{"compound": "ordered Hf0.5Zr0.5O2", "space_group": "Pc, monoclinic", "system": "Al–Y complex (Al_Hf–Y_Zr), polar orthorhombic phase, Hf and Zr in alternate (001) planes, charge -1, spin 1/2, about C1 symmetry, nucleus: O with 1 Al at 1.98 Å, 1 Hf at 2.05 Å and 1 Zr at 2.21 Å, 2.47 Å from the atom with the most spin", "method": "DD-PBE0 on HSE06 geometries", "remark": "this charge is never the stable one", "isotropic part of the ¹⁷O hyperfine tensor [MHz]": -22.8, "electron–nuclear dipolar coupling constant T for ¹⁷O (A∥ = A_iso + 2T) [MHz]": -19.7, "¹⁷O quadrupole coupling constant [MHz]": -1.50, "Voronoi atomic spin population ρ [electrons]": 0.117}
{"compound": "wurtzite ZnO", "system": "substitutional Pd on the Zn site, charge +2, spin 1, about C3v symmetry, nucleus: O with 1 Pd at 2.00 Å and 3 Zn at 2.01 to 2.06 Å, 2.0 Å from the atom with the most spin, mean of 3 alike", "method": "PBEsol on HSE06 geometries", "isotropic part of the ¹⁷O hyperfine tensor [MHz]": -17.5, "electron–nuclear dipolar coupling constant T for ¹⁷O (A∥ = A_iso + 2T) [MHz]": -10.8, "¹⁷O quadrupole coupling constant [MHz]": -4.16, "Voronoi atomic spin population ρ [electrons]": 0.267}
{"compound": "monoclinic HfO2", "system": "N–Li complex (N_O–Li_i), charge -1, spin 1/2, on the O site with 4 Hf at a mean 2.20 Å, about C1 symmetry, nucleus: O with 4 Hf at 2.10 to 2.27 Å, 2.22 Å from the atom with the most spin", "method": "HSE06 hybrid DFT", "remark": "this charge is never the stable one", "isotropic part of the ¹⁷O hyperfine tensor [MHz]": -9.93, "electron–nuclear dipolar coupling constant T for ¹⁷O (A∥ = A_iso + 2T) [MHz]": -7.80, "Voronoi atomic spin population ρ [electrons]": 0.082, "local s-channel spin population (PAW-sphere projection) [electrons]": 0.001, "integrated p spin density inside the atomic PAW sphere [electrons]": 0.027}
{"compound": "alpha-Al2O3", "space_group": "R-3c", "system": "Cd on Al's site, charge +1, spin 1, about C3 symmetry, nucleus: O with 3 Al at 1.88 to 2.01 Å and 1 Cd at 2.15 Å, with the most spin, mean of 3 alike", "method": "HSE06 hybrid DFT", "isotropic part of the ¹⁷O hyperfine tensor [MHz]": -16.1, "electron–nuclear dipolar coupling constant T for ¹⁷O (A∥ = A_iso + 2T) [MHz]": -23.8, "¹⁷O quadrupole coupling constant [MHz]": -4.64, "η_EFG": 0.63, "Voronoi atomic spin population ρ [electrons]": 0.278, "local s-channel spin population (PAW-sphere projection) [electrons]": 0.006}
{"compound": "monoclinic ZrO2", "space_group": "P2_1/c, monoclinic", "system": "substitutional Pt on the Zr site, charge +2, spin 1, about C1 symmetry, nucleus: O with 1 Pt at 1.96 Å and 2 Zr at 2.36 to 2.42 Å, with the most spin", "method": "HSE06 hybrid DFT", "remark": "a lower, rearranged state exists", "isotropic part of the ¹⁷O hyperfine tensor [MHz]": -28.0, "electron–nuclear dipolar coupling constant T for ¹⁷O (A∥ = A_iso + 2T) [MHz]": -58.2, "¹⁷O quadrupole coupling constant [MHz]": 11.4, "η_EFG": 0.81, "Voronoi atomic spin population ρ [electrons]": 0.772, "local s-channel spin population (PAW-sphere projection) [electrons]": 0.012}
{"compound": "HfSiO4", "space_group": "I41/amd", "system": "Ti on Hf's site next to a vacancy of Si, charge -1, spin 1/2, about C2v symmetry, nucleus: O with 1 O at 1.31 Å and 2 Hf at 2.14 to 2.81 Å, with the most spin, mean of 2 alike", "method": "HSE06 hybrid DFT", "isotropic part of the ¹⁷O hyperfine tensor [MHz]": -43.5, "electron–nuclear dipolar coupling constant T for ¹⁷O (A∥ = A_iso + 2T) [MHz]": -86.8, "Voronoi atomic spin population ρ [electrons]": 0.496, "local s-channel spin population (PAW-sphere projection) [electrons]": 0.008, "integrated p spin density inside the atomic PAW sphere [electrons]": 0.409}
{"compound": "quartz (SiO2)", "space_group": "P3_221, trigonal", "system": "Zr–Zr complex (Zr_Si–Zr_Si), charge -1, spin 1/2, about C1 symmetry, nucleus: O with 1 Si at 1.59 Å and 1 Zr at 1.97 Å, 1.97 Å from the atom with the most spin", "method": "HSE06 hybrid DFT", "remark": "a lower, rearranged state exists", "isotropic part of the ¹⁷O hyperfine tensor [MHz]": -11.8, "electron–nuclear dipolar coupling constant T for ¹⁷O (A∥ = A_iso + 2T) [MHz]": -2.23, "¹⁷O quadrupole coupling constant [MHz]": -2.69, "η_EFG": 0.29, "Voronoi atomic spin population ρ [electrons]": 0.020, "local s-channel spin population (PAW-sphere projection) [electrons]": 0.001}
{"compound": "hexagonal La2O3", "space_group": "P-3m1", "system": "N on O's site next to Sr on La's site, charge +3, spin 1/2, on the O site with 4 La at a mean 2.39 Å, about C1 symmetry, nucleus: O with 1 N at 1.35 Å, 1 Sr at 2.45 Å and 3 La at 2.52 to 3.26 Å, 1.35 Å from the atom with the most spin, mean of 2 alike", "method": "r2SCAN on HSE06 geometries", "remark": "in a test radical the isotropic part was over 25% off the all-electron value", "isotropic part of the ¹⁷O hyperfine tensor [MHz]": -30.8, "electron–nuclear dipolar coupling constant T for ¹⁷O (A∥ = A_iso + 2T) [MHz]": -34.2}